DFT-LDA run on Ag3Al5 in P1 finished: density of states within about 0.4 eV of the Fermi level = 0.294 states/eV per atom
HSEsol run on AlV2N in R-3m, no. 166, neutral vanadium on the Al site, cell size N_atoms = 28 finished: density of states within about 0.4 eV of the Fermi level = 0.590 states/eV per atom
HISS run on Pt4Ni3Al2 in C2/m, neutral Al-on-Ni antisite (next to 3 Al, 3 Ni and 6 Pt), 36-atom cell finished: density of states within about 0.4 eV of the Fermi level = 0.450 states/eV per atom
r2SCAN+SOC run on Ir6TaZr in P4/mmm, no. 123, neutral Ir on the Zr site (Ir_Zr), cell size N_atoms = 32 finished: density of states within about 0.4 eV of the Fermi level = 0.593 states/eV per atom
r2SCAN-L run on PdIr2Zr in P4/mmm, no. 123, neutral Pd on the Zr site (Pd_Zr), cell size N_atoms = 32 finished: density of states within about 0.4 eV of the Fermi level = 0.875 states/eV per atom
DFT (PBEsol) run on CdZn3Y2Mg in Cm, no. 8 finished: density of states within about 0.4 eV of the Fermi level = 0.608 states/eV per atom, shear modulus (Hill average) = 33.43 GPa, Young's modulus (Hill average) = 86.17 GPa, highest zone-centre vibration of the computed cell = 285.1 cm⁻¹, energy of mixing from MgY2Zn4 and MgY2Cd4 in the C2/m structure = 22.70 meV/atom, Poisson's ratio (Hill average) = 0.289
r2SCAN+SOC run on Mo3TaTi2 in P3m1, no. 156, neutral Ti on the Ta site (Ti_Ta), cell size N_atoms = 36 finished: density of states within about 0.4 eV of the Fermi level = 0.995 states/eV per atom
r2SCAN meta-GGA run on ZnCa in P63/mmc, no. 194, Mg-for-Ca substitution (Mg_Ca), dopant: Mg, 6.25% finished: density of states within about 0.4 eV of the Fermi level = 0.678 states/eV per atom
HSE06+D3(BJ) run on Mo3TaSSe7 in P3m1, no. 156, neutral S interstitial (S_i), cell size N_atoms = 36 finished: density of states within about 0.4 eV of the Fermi level = 0.212 states/eV per atom
HSE12s run on Ti2W in P-3m1 finished: density of states within about 0.4 eV of the Fermi level = 1.112 states/eV per atom
rev-vdW-DF2 run on Al2GaInSb4 in P-42m, no. 111, Sn-for-In substitution (Sn_In), sublattice concentration 1/6 (remark: doubtful: the cell isn't fully relaxed) finished: density of states within about 0.4 eV of the Fermi level = 0.433 states/eV per atom
r2SCAN+SOC run on HfNiP2 in P4/nmm, no. 129 (remark: doubtful: the average over energy may be far from the value at the Fermi level itself, and can even change the other way) finished: density of states within about 0.4 eV of the Fermi level = 0.479 states/eV per atom